Simulation summary

r2SCAN-D4/SMD//B3LYP-D4 predicts that the reaction of F⁻ with the GeH(GeH3)F–H cluster model of Ge that breaks the Ge–H bond in water (plus 3 explicit H2O, etchant conc. 1 M, proceeding associatively) (remark: this method missed its lab check) has a Gibbs free energy of the intermediate (adduct) relative to the separated reactants at 25 °C of 18.0 kJ/mol and a relative Gibbs energy of the post-reaction complex (25 °C, separated reactants as zero) of -5.4 kJ/mol.
LC-ωPBE-D3(BJ)/SMD//B3LYP-D4 predicts that Si–Si bond breaking by H3PO4 attack on Si(SiH3)F2-SiH3 in water (cluster model for Si) (plus 3 explicit H2O, etchant conc. 1 M, proceeding associatively) (remark: this method missed its lab check) has a Gibbs free energy of the intermediate (adduct) relative to the separated reactants at 25 °C of 14.0 kJ/mol.